Computed values

According to Boltzmann equation in r²SCAN+U, TiRhSbO6 [P42nm] (temperature: 300) has a r2SCAN+U BTE lattice thermal conductivity κ_lat at 300 K, averaged over x, y and z of 22.43 W/(m·K), a r2SCAN+U BTE phonon thermal conductivity κph in the direction of poorest heat conduction at 300 K of 21.52 W/(m·K), a κ_lat anisotropy ratio (max/min) at 300 K from BTE calculations using r2SCAN with a Hubbard U correction of 1.13, an average frequency-normalised phonon broadening at 300 K from r2SCAN+U Boltzmann transport calculations of 0.92 % and a κC/(κP + κC) at T = 300 K (r2SCAN+U phonon BTE) of 1.85 %.